Calculated properties

[GGA-PBEsol] Ga2S3 (space group R-3c), on the lattice of Sc2S3: density of states within about 0.2 eV of the Fermi energy = 0.114 states/eV per atom
[GGA-PBEsol] CaPdAlSi2 (space group I-4m2), +3.6% biaxial (100) strain at constant perpendicular cell length (remark: without LO-TO splitting): maximum zone-center phonon frequency (no LO-TO splitting) = 372 cm^-1
[GGA-PBEsol] Ag2FeSiS4 (space group Fmm2): density ρ = 4.497 g/cc, avg. NN distance rNN = 2.257 Å, unit-cell parameter a = 7.384 Å, unit cell dimension b = 7.387 Å, cell parameter along the c axis = 11.59 Å, avg. NN distance at the Si site (4 neighbors) = 2.160 Å [experiment: Ag2FeSiS4 (monoclinic): density 4.242 g/cm³ (single crystal, calculated from X-ray cell)]
[r2SCAN meta-GGA] ScCo4Zn (space group F-43m), uniaxially strained by +1.5% along [111]: lowest optical phonon frequency at Γ (imaginary shown as negative) = 126.0 cm^-1
[HSE06 hybrid DFT] Pd9AlIn2 (space group Immm), +0.8% biaxial strain in the (001) plane: calculated Eg = 0.0 eV
[HSE06 hybrid DFT] Fe3GeAl2 (space group P4/mmm) (remark: doubtful: the cell isn't fully relaxed): calculated Eg = 0.0 eV
[HSE06 hybrid DFT] ScBiO4 (space group P2/c): calculated Eg = 2.6 eV
[GGA-PBEsol] BaMg2Zn2 (space group C2/m) (remark: without LO-TO splitting): maximum zone-center phonon frequency (no LO-TO splitting) = 234 cm^-1